{"formula": "AlN(001) slab", "sg": "Fm-3m", "case": "12.2 Å film", "xc": "DFT (PBEsol)", "EA [eV]": 1.43, "lab value": "AlN (P63mc): electron affinity 1.9 eV"}
{"formula": "ordered InP0.5Sb0.5(11-20) slab", "sg": "P3m1", "case": "6.6 Å film", "xc": "r2SCAN meta-GGA", "EA [eV]": 4.32}
{"formula": "Sn3S2Se4", "sg": "Cm", "case": "sheet, 2 layers", "xc": "DFT-LDA", "remark": "doubtful", "EA [eV]": 5.73}
{"formula": "brucite (MgH2O2)", "case": "free-standing 2D crystal, 2 layers", "xc": "PBE+rVV10L", "EA [eV]": 1.16}